Calculated properties

first-order saddle point for water cleavage of the Zr-O bond of Zr(OH)₃-OZr(OH)₃ (a cluster model of ZrO₂) in the aqueous phase, 6 further explicit waters, in pure water, hydrolysis; at this point: Zr-O breaks / B3LYP-D4/C-PCM / Zr-O distance (bond to the leaving group) 3.191 Å / magnitude of the imaginary frequency 67 cm-1
the gas-phase protolysis Zr(OH)F3 + H2O → Zr(OH)2F2 + HF / ωB97X-D3(BJ) / Zr-O distance (new bond in the first product) 1.91 Å / Zr-O Mayer bond order (new bond in the first product) 0.93 / Hirshfeld charge on the Zr in the first product 0.96 e / H-F distance (new bond in the second product) 0.93 Å / H-F Mayer bond order (new bond in the second product) 0.97
fourth transition state in the aqueous cleavage of the Zr-O bond of Zr(OSiH3)2(OH)-OSiH3 (a cluster model of a silicate of Zr) by HF2⁻, 3 further explicit waters, etchant at 1 mol/L, a path on which the metal first binds the new group; at this point: Zr-O breaks / B3LYP-D4/C-PCM / Zr-O distance (bond to the leaving group) 3.296 Å / magnitude of the imaginary frequency 82 cm-1
second activated complex formed as H₃PO₄ splits the zirconium–oxygen bond of Zr(OH)₂F-OZr(OH)₃ (a cluster mimicking ZrO₂) in aqueous solution, 3 further explicit waters, etchant at 1 mol/L, a path on which the metal first binds the new group; at this point: H transfer / B3LYP-D4/C-PCM / Zr-O distance (bond to the leaving group) 2.106 Å / magnitude of the imaginary frequency 901 cm-1